Computed values

r2SCAN+rVV10//rev-vdW-DF2 gives decomposition of adsorbed CCH₂CH₂CCCH₂CHC to adsorbed CH₂CCCH₂CHC and adsorbed CH₂C on the Ir(211) surface (remark: not checked against measurements) a reaction energy (each species adsorbed separately) of -0.01 eV.

HSE06 ΔSCF on r2SCAN+rVV10 geometries gives an O atom (in HO2; bonded to H and O, and to Zn of the surface) of reacted H2O2 (split into HO2 (on Zn) and H (on O)) on bare amorphous InGaZnO4 (coverage 0.86 per nm²) (remark: its lab check passed, but had no case like this; one small patch, and a learned potential made the glass; other products may be lower; less sure, as electrons probably drifted into a level that the hole pulls down) a core-level O 1s binding energy (from the vacuum level of the adsorbate-free surface, calibrated to one measured line) of 540.19 eV and a core-level O 1s binding-energy shift (relative to the substrate's own line) of 4.14 eV.

r2SCAN+rVV10 gives the reaction Si-N + H2 → Si-H + H-N of one molecule with one Si-N bond in amorphous SiOCN with 11% H (modelled as Si40O40N18C10H14) (at one 1.73 Å bond picked as typical, with the attacked Si bonded to 2 O, 1 N and 1 C, and the leaving N to 3 Si at angles of 116° and 118° to the bond) (remark: the glass is a bond-switching model; the attacked bond doesn't fully break) a calculated gap of the cell at Γ (at the transition state) of 4.32 eV and a calculated gap of the cell at Γ (in the product) of 4.63 eV.

BEEF-vdW on rev-vdW-DF2 geometries predicts that an ordered monolayer of the thiol C12H26S (R-SH → RS* + H*, R = dodecyl, H* on a surface anion) on clean α-Al₂O₃(0001) surface (Γ = 3.41 molecules nm⁻², 2/cell) (remark: not checked against measurements) has a reaction energy per molecule (from the uncoated surface and the gas, negative if favourable) of -2.01 eV.

DFT-r2SCAN predicts that wurtzite-type AlN with magnesium substituted on 16.7% and hafnium on 16.7% of the cation sites ((0001) film, +3% epitaxial strain, one Al₃₂Mg₈Hf₈N₄₈ SQS supercell) (remark: the same calculation in r2SCAN+rVV10 missed its lab check) has an electromechanical coupling kt² of 37.0 %.

rev-vdW-DF2 predicts that the reaction (CH3)2NNH2* → N(CH3)2* + NH2* on Hf/N-terminated HfN(100) (remark: the program warned about an electronic state) has a N-N distance in the transition state (breaking bond) of 1.72 Å, a magnitude of the transition state's imaginary frequency (rigid slab) of 694 cm-1, a net Bader charge on the adsorbate in the transition state of -0.29 e and a zero-point correction to the forward barrier of -0.09 eV.

r2SCAN ΔSCF on r2SCAN+rVV10 geometries gives a surface Mo atom (bonded to 10 Mo, and to C of the adsorbate; level with the adsorbate-free surface's top heavy atom) beside the adsorbed product of the step Ru(dmbd)(CO)3 → Ru(dmbd)(CO)2* + CO* (dmbd = 2,3-dimethylbutadiene) on bare (110)-oriented molybdenum surface (at a coverage of 0.89/nm²) (remark: its lab check passed, but had no case like this; the product may have lower forms) a core-level Mo 3d5/2 binding energy (from the Fermi level, calibrated to one measured line) of 227.75 eV, a core-level Mo 3d5/2 binding-energy shift (relative to the substrate's own line) of -0.15 eV, an initial-state part of the Mo 3d5/2 shift (relative to the substrate's own line) of -0.14 eV and a final-state (screening) part of the Mo 3d5/2 shift (relative to the substrate's own line) of -0.01 eV.

G0W0 from r2SCAN + r2SCAN relaxation energies predicts that H(P) in cubic BP (remark: a charge may not be stable; not converged with the cell's size; not checked against measurements) has a transition level above valence band (+2/+1) of 0.10 eV.

DD-PBE0 on HSE06 geometries predicts that B(Si) in alpha-quartz SiO₂ (charge +1, spin 1, about C2 symmetry, nucleus: Si with 4 O at 1.60 to 1.63 Å, 3.87 Å from the atom with the most spin, mean of 2 alike) (remark: a lower, rearranged state exists; HSE06, which gave the structure, may spread the hole too far) has a net spin on the atom (in its Voronoi cell) of 0.000 electrons.

RPBE on rescaled r2SCAN geometries gives a free-standing (10-10) slab, 0.74 nm thick, of VSi₂ (P6₂22, hexagonal) (11-atomic-layer slab with two Si-terminated surfaces, each cleaved 0.64 Å above the underlying Si layer) (remark: this method missed its lab check on elements' work functions) a work function of 4.31 eV.

harmonic transition-state theory on rev-vdW-DF2 predicts that the surface reaction WO₂Cl₂_ads → WOCl₂_ads + O_ads on single-crystal W(110) (remark: this method missed its lab check on barriers; a pose with a barely broken bond is lower; the saddle has no imaginary mode on a rigid slab; it probably has a faster way to split; further bonds break past the saddle) has a log10 of the forward rate constant in s⁻¹ (200 °C) of 10.1, a log10 of the forward rate constant in s⁻¹ (300 °C) of 10.6 and a log10 of the forward rate constant in s⁻¹ (400 °C) of 11.0.

LAK on r2SCAN geometries gives an O atom (bonded to 1 In and 2 Ga at 1.85 to 2.24 Å) in amorphous In-Ga-Zn oxide (In:Ga:Zn = 5:1:3) (defect-free, quenched sample 3) (remark: such values missed their lab check; a learned potential made the glass) a quadrupole coupling C_Q of ¹⁷O of -4.53 MHz.

PBE0-D3(BJ) on r2SCAN+rVV10 geometries predicts that the reaction Si-N + HCl → Si-Cl + H-N of one molecule with one Si-N bond in a-Si₃N₄ (bond selected as typical, Si–N distance 1.68 Å, first shell of 4 N for the attacked Si and 3 Si for the leaving N, Si–N–Si angles involving the bond 126°, 137°) (remark: the same calculation in r2SCAN+rVV10 missed its lab check on reaction energies; a learned potential made the glass; other bonds change too; the molecule splits at another bond first; the attacked bond doesn't fully break) has a reaction energy (from the free gas and the empty glass, negative if favourable) of 3.11 eV.

r2SCAN on r2SCAN+rVV10 geometries predicts that an N atom (in C2H6N; bonded to 2 C, and to 2 Pd of the surface) of the adsorbed product of the step SiMe3(NMe2) → SiMe3* + NMe2* on bare (111)-oriented palladium surface (at a coverage of 0.95/nm²) (remark: the product may have lower forms) has a Bader charge of N (ground state) of -0.95 e, a Bader charge of N (with the core hole, counting its charge) of -1.09 e and an adsorbate's gain of Bader electrons with the core hole (which overstates the charge transfer) of 0.82.

rev-vdW-DF2//r2SCAN+rVV10 gives initially bare Cu(110), after adsorbing 11.2 I per nm² (0.72 nm² cell) (remark: a rebuilt layer, which a real surface needn't reach; r2SCAN+rVV10 missed its lab check on level shifts) a work function of 5.59 eV and a change in work function from the unmodified surface of 0.86 eV.

DFT-r2SCAN gives wurtzite-type Al₀.₇₅Sc₀.₂₅N with lanthanum substituted on 16.7% of the cation sites ((0001) film, +2% biaxial strain, one Al₂₈Sc₁₂La₈N₄₈ SQS, single-domain) (remark: not checked against measurements) an elastic constant C11 of 205 GPa, an elastic constant C12 of 113 GPa, an elastic constant C13 of 108 GPa, an elastic constant C33 of 185 GPa and an elastic constant C44 of 76 GPa.